HgIn2Se3 [C2/m, No. 12] by r²SCAN+rVV10 → occupied Se 4p band centre relative to the VBM -2.37 eV
CuN4H12I4 [C2/m, No. 12] by r²SCAN+rVV10 → E_above_hull 53 meV per atom, cohesive energy 3.12 eV atom⁻¹, mass density 3.39 g/cm3, ΔHf (incl. SOC) -0.393 eV atom⁻¹